- Sr<sub>2</sub>Y<sub>2</sub>Bi<sub>2</sub>P [I4/mmm, #139]: r2SCAN+rVV10 mean atomic volume 33.6 Å3/atom
- FeNi<sub>5</sub>Pt<sub>2</sub> [Pbam, #55]: r2SCAN meta-GGA ΔE<sub>f</sub> -0.16 eV atom⁻¹
- Pt<sub>2</sub>B [Fm-3m, #225]: r2SCAN meta-GGA electron occupation of the 5d subshell per platinum atom 8.8, band center ε_5d − E<sub>F</sub> of occupied Pt states -4.04 eV, electron occupation of the 2p subshell per boron atom 2.5, band center ε_2p − E<sub>F</sub> of occupied B states -5.52 eV
- Sr<sub>4</sub>Pt<sub>3</sub>Au [Pmm2, #25]: r2SCAN meta-GGA single-crystal elastic constant C11 73.5 GPa, single-crystal elastic constant C12 40.9 GPa, single-crystal elastic constant C13 33.5 GPa, single-crystal elastic constant C22 83.1 GPa, single-crystal elastic constant C23 46.6 GPa, single-crystal elastic constant C33 88.3 GPa
- Cs<sub>2</sub>NbI<sub>2</sub>Cl<sub>4</sub> [I4/mmm, #139]: r2SCAN+rVV10 shifted to the HSE06 gap computed absorption edge offset above E<sub>g</sub> 0.47 eV, direct absorption edge (α = 10 μm⁻¹) 1.68 eV, α<sub>dir</sub>(589 nm) 0.00 per μm, limiting efficiency of a 0.5-micrometre-thick solar cell based on the direct absorption spectrum 8.9 %
- Ba<sub>2</sub>Ir<sub>2</sub>ZnSn<sub>3</sub> [Cm, #8]: r2SCAN meta-GGA single-crystal elastic constant C46 0.0 GPa
- CsHg<sub>2</sub>InBr<sub>8</sub> [P-1, #2]: r2SCAN+rVV10 V<sub>zz</sub>(Cs) -1.90 ×10²¹ V/m², EFG asymmetry (Cs) 0.33, absolute value of the nuclear quadrupole coupling constant of cesium 0.158 MHz, Cs NQR frequency ν<sub>NQR</sub> (highest line) 0.033 MHz, V<sub>zz</sub>(In) -17.1 ×10²¹ V/m², EFG asymmetry (In) 0.08
- FeCrN<sub>2</sub> [I-42d, #122]: r2SCAN meta-GGA bulk modulus K 193 GPa
- CoRuSi [Pnma, #62]: r2SCAN meta-GGA single-crystal elastic constant C11 437 GPa, single-crystal elastic constant C12 184 GPa, single-crystal elastic constant C13 150 GPa, single-crystal elastic constant C22 297 GPa, single-crystal elastic constant C23 148 GPa, single-crystal elastic constant C33 424 GPa
- Ca<sub>4</sub>Ga<sub>2</sub>N [I4<sub>1</sub>/amd, #141]: r2SCAN meta-GGA worst-axis resistivity scaling figure of merit ρ<sub>0</sub> × λ 104 ×10⁻¹⁶ Ω m²
- Tm<sub>3</sub>B<sub>5</sub>O<sub>12</sub> [Pmna, #53]: HSE06 hybrid DFT (remark: 4f levels left out) computed smallest valence-to-conduction band separation at the same k-point 7.25 eV
- La<sub>6</sub>Bi<sub>2</sub>SbSe<sub>3</sub> [C2/m, #12]: r2SCAN+rVV10 electron occupation of the 5d subshell per lanthanum atom 2.0, electron occupation of the 4f subshell per lanthanum atom 0.2, band center ε_4f − E<sub>F</sub> of occupied La states -2.00 eV, electron occupation of the 6s subshell per bismuth atom 1.5, band center ε_6s − E<sub>F</sub> of occupied Bi states -10.78 eV, electron occupation of the 6p subshell per bismuth atom 3.6
- C<sub>14</sub>H<sub>16</sub>N<sub>14</sub>Zn [C2/m, #12]: r2SCAN+rVV10 single-crystal elastic constant C11 26.2 GPa, single-crystal elastic constant C12 23.8 GPa, single-crystal elastic constant C13 13.2 GPa, single-crystal elastic constant C22 46.1 GPa, single-crystal elastic constant C23 12.4 GPa, single-crystal elastic constant C33 31.5 GPa
- KGa<sub>3</sub> [I-4m2, #119]: r2SCAN meta-GGA bulk modulus K 39 GPa
- HfV<sub>4</sub>S<sub>8</sub> [P6<sub>3</sub>/mmc, #194]: r2SCAN meta-GGA Pugh's ductility index (B/G) 1.21, P-wave velocity V<sub>P</sub> 5.57 km s⁻¹, shear wave velocity 3.49 km s⁻¹, v<sub>m</sub> 3.85 km s⁻¹, T<sub>D</sub> 440 K, theoretical minimum κ<sub>L</sub> 1.0 W/m-K
- Ca<sub>6</sub>N<sub>2</sub>Se<sub>3</sub> [R-3c, #167]: r2SCAN meta-GGA ΔE<sub>hull</sub> 0.0 meV atom⁻¹, cohesive energy per atom 4.43 eV atom⁻¹, mass per unit volume 3.50 g/cc